Computed values

molybdenum mononitride [Pnma], vacancy-mediated migration of Zr, Mo-site substitution plus Mo vacancy, b < c < a cell convention by PBEsol on r2SCAN geometries (remark: not checked against measurements; the perfect host can distort, which makes this less sure; a structure wasn't relaxed in its final electronic state; activation energies built on it missed their lab check) → Em along [010] 3.49 eV, upper-bound migration barrier for diffusion in the (100) plane 3.54 eV, Em (3D), upper bound 3.54 eV, peak energy of the highest impurity–vacancy exchange step, measured from the most strongly bound impurity–vacancy pair 2.63 eV
ruthenium monosilicide [Pm-3m], Be diffusing interstitially by r2SCAN meta-GGA (remark: not checked against measurements) → Em (3D) 0.87 eV, highest saddle-point energy along the Be diffusion path relative to bulk Be 4.89 eV
niobium subnitride [P-31m], vacancy-mediated migration of Y, occupying the Nb lattice site, associated with a missing Nb atom by PBEsol on r2SCAN geometries (remark: not checked against measurements; activation energies built on it missed their lab check) → migration barrier within the (001) plane 3.44 eV, Em (3D), upper bound 3.67 eV, peak energy of the highest impurity–vacancy exchange step, measured from the most strongly bound impurity–vacancy pair 2.08 eV
bcc elemental tantalum, diffusion of the Ag_Ta-V_Ta complex, path: the lowest for long-range travel by DFT (PBEsol) → migration energy 1.02 eV